Rb2CaMgSb2 [P-4m2], -0.5% uniaxial strain along [001] by SCAN0 => computed smallest direct gap 2.714 eV, energy relative to the unstrained cell 0.097 meV/atom, uniaxial stress, positive in tension -0.127 GPa
CoCu6 [R-3] by PBEsol => elastic constant C13 105.8 GPa, elastic constant C33 305.9 GPa, elastic constant C44 55.81 GPa, largest spin moment on one atom 1.327 μB, Poisson's ratio (Hill average) 0.333, longitudinal speed of sound in a polycrystal 5.282 km/s